Simulation summary

With r²SCAN+D3(BJ), we obtain for Ra4AsP3H4 (space group #160) (remark: doubtful: it includes the strain energy of another functional's geometry) an enthalpy of mixing ΔH_mix from the R3m end members RaAsH and RaPH of 1.804 meV/atom.
With r²SCAN, we obtain for RbBrF6 (space group #166) (under biaxial strain of -1.5% in the (10-10) plane) a lowest zone-centre optic mode frequency (negative when imaginary) of -42.13 1/cm.
With GGA-PBEsol, we obtain for Mg2SnGeO6 (space group C2/m) a lowest zone-centre optic mode frequency (negative when imaginary) of 76.25 1/cm, a mean clamped-ion dielectric constant of 4.150 and a n_∞ (orientational average) of 2.037.
Calculations on Ga2Fr2Sb2O (space group #12) with r²SCAN yield a V/N of 32 Å3/atom.
With SevenNet-l3i5+D3(BJ) (machine-learned potential), we obtain for CsRb3S2 (space group P-4m2) a V/N of 40 Å3/atom.
With GW (G0W0 from HSE06), we obtain for TaGaBa2O6 (space group #225) a calculated band-gap energy of 6.1 eV.
Calculations on MnRh2 (space group C2/m) with r²SCAN+rVV10 (remark: not the ground state) yield a ΔH_f of -0.2 eV atom⁻¹.
Calculations on Sn2SrCs2Se2S2 (space group #12) with LDA yield a calculated band-gap energy of 0.7 eV.
With r²SCAN, we obtain for HgCs2GeSe4 (space group #121) (-2.4% uniaxial deformation along [110]) a lattice parameter a of 8.600 Å, a c of 7.138 Å, a theoretical density of 5.383 g/cc, an average distance from each atom to its closest neighbor of 2.728 Å, a shortest Hg–X distance (X in the first shell) of 2.737 Å and a maximum first-shell bond length around mercury of 2.740 Å.
Calculations on CoRuAu2 (space group I-4m2) with LDA (VWN) yield a magnetic moment per atom of 0.8 Bohr magnetons per atom.
With r²SCAN, we obtain for HfC2 (space group #191) (at the lattice parameters of HfB2) a mean density of states in a window of roughly ±0.2 eV centred on E_F of 0.293 states/eV per atom and a mean Fermi speed of 8.555 10⁵ m/s.
Calculations on Pb5SrTe6 (space group #12) (at 1.5 GPa) with HSE06 yield a calculated E_g^dir of 1.488 eV.
With GGA-PBEsol, we obtain for Li2K2SeTe (space group #99) (remark: without LO-TO splitting) a highest optical phonon frequency at Γ of 351 1/cm.
Calculations on Pd3Co (space group #123) (under biaxial strain of +1% in the (001) plane) with HSE06 yield a calculated band-gap energy of 0.0 eV.
Calculations on Pt2TiGe3 (space group #6) (at the lattice parameters of HfPt2Ge3) with LDA yield a mean density of states in a window of roughly ±0.2 eV centred on E_F of 0.734 states/eV per atom.
Calculations on wurtzite CdS (+3% uniaxial deformation along [0001]) with r²SCAN yield an average transverse strain of -0.963 %.